polar Pca2₁ HfO<sub>2</sub> containing Mg on 6.25% of cation sites together with compensating O-site vacancies on 3.12% of O sites, (111) film at 0% biaxial strain, one quasi-random Hf30Mg2O62 cell, single domain, axis 1 the long one and 3 along the polarization as counted from fluorite by r2SCAN+rVV10 (remark: not checked against measurements) → piezoelectric stress constant e33 -0.96 C m⁻², piezoelectric stress constant e31 -0.92 C m⁻², piezoelectric stress constant e32 -1.10 C m⁻², piezoelectric stress constant e15 -0.05 C m⁻², piezoelectric stress constant e24 0.61 C m⁻²
C interstitial in a metal–insulator–metal stack of amorphous HfO<sub>2</sub> with Ru(0001) electrodes, 1.0 Å from the electrode's outer plane at interface 1, 10.5×10¹³ per cm² by HSE06 (remark: one site in one model; its own relaxation would lower it; run without spin; not checked against measurements) → formation energy at the electrode's Fermi level (against graphite) 0.01 eV
H-passivated Si(001)-(2×1), reaction Si2H6(g) + H* → Si2H5* + H2(g) (exchange with a surface group; the molecule's Si atom gives one of its own H atoms to the leaving group, and takes the surface's) at a surface Ge atom next to Ge, 2.36 nm² cell by rev-vdW-DF2//r2SCAN+rVV10 (remark: not checked against measurements) → forward reaction barrier from the adsorbed state 2.09 eV, TS energy vs. separated reactants 1.74 eV, reverse activation energy from the adsorbed products 2.28 eV, E<sub>a</sub>,overall incl. desorption (largest energy increase from any state to a later one) 2.09 eV
clean NiSi(010) surface (indexed in Pnma with b as the shortest axis), surface Si atom (bonded to H, 4 Ni and Si; 0.1 Å below the adsorbate-free surface's top heavy atom) beside intact adsorbed SiH3Cl, coverage 0.89 per nm² by r2SCAN on r2SCAN+rVV10 geometries (remark: the thin slab distorts; the surface is metastable, as it has a lower form; partly dissociated, with a bond stretched by over 18%; at best metastable, as a reacted form is lower) → atoms-in-molecules (AIM) charge on Si in the ground state 0.67 e, q<sub>Bader</sub>(Si) with the core hole (hole charge included) -0.17 e